Al8SbAs7 (No. 216), Ag-for-Al substitution (Ag_Al), ordered alloy, 16e site, 4 As neighbours at a mean 2.48 Å | HSE (remark: may be too deep) | zero-phonon line energy E_ZPL for capture of an electron by the defect with charge -1 0.74 eV | relaxation energy for electron capture in charge state -1 0.12 eV | average phonon energy for electron capture in charge state -1 37 meV | lower-bound Huang-Rhys factor for capture of an electron by the defect with charge -1 3.2 | classical activation energy for non-radiative electron capture by a centre of charge -1 0.83 eV | emission peak energy for radiative electron capture in charge state -1 0.62 eV
a-InGaZnO (In:Ga:Zn = 3:2:1), O atom (bonded to 1 In and 2 Ga; 3.83 Å from the defect) at interstitial H (charge +1; as a hydroxyl; nearest metals Zn at 2.4 Å, In at 2.6 Å, Zn at 2.8 Å, Ga at 3.2 Å and Ga at 3.4 Å) | LAK on r2SCAN geometries (remark: such values missed their lab check; a learned potential made the glass; the sign means little, as η is near 1) | ¹⁷O quadrupole coupling C_Q (eQV_zz/h) 3.99 MHz
β-Si3N4(0001) with 6.0 NH2 and 6.0 NH per nm², reaction N-SiH(NMe2)2* + N → N-Si(NMe2)2* + NH (hydrogen abstraction by a radical; following N-H* + SiH(NMe2)3 → N-SiH(NMe2)2* + HNMe2; the grafted Si is bonded to one NH of the surface), 1.50 nm² cell | HSE06-D3(BJ)//r2SCAN+rVV10 (remark: not checked against measurements) | Ea (from the adsorbed state) 0.48 eV | transition-state energy relative to the separated reactants 0.39 eV | reverse activation barrier Ea,r with respect to the adsorbed products 0.20 eV | effective barrier with desorption included (largest climb from any state to a later one along the reaction path) 0.50 eV
a 3-atom Bi cluster on hydroxylated monoclinic HfO2(-111), with 2.3 terminal OH and 2.3 bridging OH per nm², lowest flat-lying form | r2SCAN+rVV10 | shortest Bi-Bi internuclear distance in the cluster 2.89 Å | closest contact with a surface O atom 2.34 Å | qB(cluster) 0.15 e | net spin magnetisation of the cluster by Hirshfeld partitioning 0.7 μ_B | adhesion energy from a single-point free-cluster reference at the supported geometry (positive if bound) 1.29 eV
gallium silicate model compound SiF3-OGa(OH)2(H2O) undergoing neutral Si–O hydrolysis in aqueous medium, model with 3 extra explicit waters, reacting associatively in pure water | PBE0-D3(BJ)/SMD//B3LYP-D4 (remark: this method missed its lab check; includes the metal's uptake of water; the metal may hold too few waters; forms with a further bridge, which can be much lower, were left out) | G(product complex) − G(separated reactants) at 25 °C 2.0 kJ mol⁻¹
amorphous In-Zn-O with In:Zn = 5:1, In atom (bonded to 5 O; 3.49 Å from the defect) at an O vacancy with one H 2.8 Å away (charge -1; as H on metal; the missing O was bonded to 2 In and 1 Zn; the metals nearest to the vacant site are In at 1.8 Å, Zn at 1.9 Å, In at 2.5 Å, Zn at 2.7 Å and In at 3.6 Å) | r²SCAN (remark: not checked against measurements; a learned potential made the glass; it may ionize in a larger cell; metals trap two of the electrons, and in HSE06 such forms are almost never as stable as charge +1; without the cell's charged background, about 0.2 eV higher per unit of positive charge; with the core hole its sign may differ) | initial-state In 1s core-level binding energy shift relative to the In average in the defect-free film 0.02 eV | initial-state ΔBE(In 1s) vs. the same atom without the defect 0.01 eV
CH3OH* + Cl* → CH3O* + HCl* over Ru(0001) at an Cl precoverage of 5.9 per nm², A = 1.02 nm² | rev-vdW-DF2 (remark: not checked against measurements) | reaction energy for separately adsorbed reactants and products 1.03 eV
V_S near the a-HfO2/1L-MoS2 interface, 1.5 Å into the monolayer MoS2 from interface 2, total charge 0, reaction: the S vacancy + H2 → 2 H on its cations | HISS (remark: one path at one site in one model; not checked against measurements) | EFS − EIS -0.47 eV
AlIr (No. 221), Fe-for-Ir substitution (Fe_Ir) | r²SCAN (remark: not checked against measurements; the ideal crystal is unstable in this method; may not be converged with the cell's size) | solution energy of Fe relative to bulk Fe and bulk Ir 0.99 eV
atomic Cl adsorbed on Si-terminated PtSi(011) (axes b < a < c) precovered with 6.3 Cl per nm², 1.58 nm² cell | rev-vdW-DF2 (remark: the layer rearranges into a higher form than its reference, and a lower one may exist) | smallest bond length between Cl of the adsorbate and Si of the surface 2.07 Å
interstitial O near the interface of amorphous HfO2 on amorphous Al2O3, 3.1 Å into the amorphous HfO2 from interface 1, bonded to 2 Hf + 1 O at charge +2, bonded to 3 Hf at charge -2, Fermi level at the VBM of amorphous HfO2, against O2 molecules | HSE (remark: one site in one model; includes a wider rearrangement of the stack; the defect moves or rebonds away from this site; not converged with the cell's size; not checked against measurements) | formation energy of the 0 charge state 0.71 eV | formation energy of the -1 charge state 2.58 eV
hafnon (HfSiO4), Y-for-Hf substitution next to a Ti-for-Hf substitution (Y_Hf–Ti_Hf), charge 0, spin 1/2, about C1 symmetry, nucleus: O with 1 Si at 1.67 Å, 1 Ti at 2.18 Å and 1 Y at 2.33 Å, with the most spin | HSE | p-orbital spin population in the atom's PAW sphere 0.436 electrons
the gas-phase ion-pair formation e⁻ + GaH2(hmds) → GaH2⁺ + hmds⁻ + e⁻, hmds: bis(trimethylsilyl)amido | B2GP-PLYP-D3(BJ)//ωB97X-D3(BJ) (remark: not checked against measurements) | thermochemical onset at 0 K 8.61 eV
low-density amorphous InGaZnO4 (5.24 g/cm³), O atom (of a hydroxyl; neighbours Zn at 1.90 Å (which has 4 O), In at 2.14 Å (5 O); H at 0.972 Å; 0.97 Å from the defect) at interstitial H (charge +1; as a hydroxyl; nearest metals Zn at 2.5 Å, In at 2.7 Å, Zn at 3.0 Å, Zn at 3.1 Å and Ga at 3.4 Å), 1 eV broadening, energies calibrated against the measured ZnO peak | r2SCAN with half a core hole (remark: not checked against measurements; a learned potential made the glass; includes a lasting rearrangement of the glass) | O K-edge XANES peak height (absolute cross section, peak 1 of 2) 1.34 Mb | absolute height of the 2nd of 2 peaks in the oxygen K-edge absorption spectrum 0.52 Mb
Ir(111) (clean), band of the symmetric C-H stretch of CH2 bonded to two C (2 modes per cell) at the reacting site after the step Ru(EtCp)2 → C14H17Ru* + H* (Ru(EtCp)2 dissociates at a C-H bond of an ethyl's CH3), simulation cell of 1.0 nm² | r2SCAN+rVV10 (remark: such values missed their lab check in r2SCAN+rVV10; the product may have lower forms) | harmonic wave number of the lowest-energy mode in the band 2963 1/cm | highest harmonic frequency in the band 2970 1/cm
an extra Sb atom in amorphous Ta4N5, relaxed from the largest voids, mean over sites | r²SCAN (remark: a learned potential made the glass) | atoms-in-molecules (AIM) charge on Sb in its relaxed site -0.42 e | QTAIM atomic volume of Sb at the equilibrium position 24.3 Å^3 | Sb magmom, relaxed site 0 μ_B | first-neighbour distance of the Sb atom at its local energy minimum 2.55 Å